Simulation summary

* β-Ga2O3 [C2/m], Be on Ga's site next to interstitial H, charge +1, spin 1/2, on the Ga site with 4 O at a mean 1.84 Å, about C1 symmetry, nucleus: Ga with 6 O at 1.91 to 2.11 Å, 2.11 Å from the atom with the most spin: HSE06 e²qQ/h for ⁶⁹Ga 15.8 MHz, EFG asymmetry parameter η 0.87, atomic spin population (Voronoi partitioning) -0.006 electrons, spin-up minus spin-down s occupation in the atom's PAW sphere -0.002 electrons, integrated p spin density inside the atomic PAW sphere -0.004 electrons, integrated d spin density inside the atomic PAW sphere -0.001 electrons
* wurtzite gallium nitride, tin–vacancy complex (Sn_{Ga}–Vac_{N}), charge +1, spin 1/2, about C1 symmetry, nucleus: Ga with 3 N at 1.92 to 1.96 Å, with the most spin: DD-PBE0 on HSE06 geometries e²qQ/h for ⁶⁹Ga 43.4 MHz, atomic spin population (Voronoi partitioning) 0.174 electrons